Simulation summary

r²SCAN+rVV10 predicts that the band of the rock of CH3 bonded to N (mixed with the antisymmetric N-C stretch of CH3 bonded to N; the lower in wavenumber of 2 such; 10 modes per cell) at the reacting site after the step N-H* + Hf(NMe2)4 → N-Hf(NMe2)3* + HNMe2 on NH2/NH-terminated β-Si3N4(0001) (6.0 NH2 nm⁻², 6.0 NH nm⁻²) (A_cell = 1.5 nm²) (remark: such values missed their lab check in r2SCAN+rVV10; the product may have lower forms) has a ν̃_harm of the band's lowest-wavenumber component of 1068 cm^-1, a harmonic wavenumber of the highest mode in the band of 1156 cm^-1, a harmonic frequency (E ⊥ surface) of 1131 cm^-1 and a harmonic wavenumber ν̃ probed by an in-plane electric field of 1119 cm^-1.
r²SCAN+rVV10 gives the band of the C-H stretch of CH bonded to two C and Hf (10 modes per cell) at the reacting site before the step O-Hf(C5H5)2Cl* + H2O → O-Hf(C5H5)2(OH)* + HCl (earlier: HfCp2Cl2 binds at O-H and loses Cl as HCl) on alpha-cristobalite SiO2 (101) surface carrying 4.9 × 10¹⁴ single silanols/cm² (A_cell = 1.6 nm²) (remark: such values missed their lab check in r2SCAN+rVV10) a ν̃_harm of the band's lowest-wavenumber component of 3205 cm^-1, a harmonic wavenumber of the highest mode in the band of 3262 cm^-1, a harmonic frequency (E ⊥ surface) of 3237 cm^-1 and a harmonic wavenumber ν̃ probed by an in-plane electric field of 3231 cm^-1.
r²SCAN+rVV10 gives the band of the bend of SiH bonded to three Si (8 modes per cell) at the reacting site after the step BCl3(g) → BCl2* + Cl* (at two bonded surface atoms (bare Si and bare Si)) on Si(110) surface with all other sites capped by H (A_cell = 1.3 nm²) (remark: the product may have lower forms) a ν̃_harm of the band's lowest-wavenumber component of 594 cm^-1 and a harmonic wavenumber of the highest mode in the band of 653 cm^-1.
r²SCAN+rVV10 gives the band of the antisymmetric C-H stretch of CH3 bonded to Al (2 modes per cell) at the reacting site after the step O-H* + AlMe3 → O-AlMe2* + CH4 on hydroxylated monoclinic HfO2(-111), with 2.3 terminal OH and 2.3 bridging OH per nm² (1.3 nm² cell) (remark: such values missed their lab check in r2SCAN+rVV10; the product may have lower forms) a ν̃_harm of the band's lowest-wavenumber component of 3066 cm^-1 and a harmonic wavenumber of the highest mode in the band of 3074 cm^-1.
r²SCAN+rVV10 gives the band of the wag of CH2 bonded to C and N (3 modes per cell) at the reacting site after the step Si-H* + Hf(NEtMe)4 → Si-Hf(NEtMe)3* + HNEtMe on H-passivated Si0.5Ge0.5(100)-2×1 surface with one H atom per dimer atom (A_cell = 1.2 nm²) (remark: one random arrangement of the alloy; the product may have lower forms) a ν̃_harm of the band's lowest-wavenumber component of 1360 cm^-1 and a harmonic wavenumber of the highest mode in the band of 1368 cm^-1.
r²SCAN+rVV10 gives the band of the rock of CH3 bonded to C (mixed with the twist of CH2 bonded to C and Zn; the lower in wavenumber of 2 such; 2 modes per cell) at the reacting site after the step O-H* + ZnEt2 → O-ZnEt* + C2H6 on amorphous InGaZnO4 with 6.9 OH/nm² (A_cell = 1.2 nm²) (remark: such values missed their lab check in r2SCAN+rVV10; one small patch, and a learned potential made the glass; noisy force constants; the product may have lower forms) a ν̃_harm of the band's lowest-wavenumber component of 942 cm^-1 and a harmonic wavenumber of the highest mode in the band of 960 cm^-1.
r²SCAN+rVV10 predicts that the band of the symmetric C-H stretch of CH3 bonded to N (4 modes per cell) at the reacting site after the step Ti(NMe2)4 → Ti(NMe2)3* + NMe2* on bare Ru(0001) (1.0 nm² cell) (remark: such values missed their lab check in r2SCAN+rVV10; the product may have lower forms) has a ν̃_harm of the band's lowest-wavenumber component of 2884 cm^-1 and a harmonic wavenumber of the highest mode in the band of 2916 cm^-1.
r²SCAN+rVV10 gives the band of the antisymmetric Al-F stretch of F bonded to two Al (mixed with the Al-F stretch of F bonded to two Al; the higher in wavenumber of 2 such; 2 modes per cell) on fluorinated α-Al2O3(0001), with 15.3 bridging F per nm² (A_cell = 1.4 nm²) (remark: such values missed their lab check in r2SCAN+rVV10) a ν̃_harm of the band's lowest-wavenumber component of 572 cm^-1 and a harmonic wavenumber of the highest mode in the band of 584 cm^-1.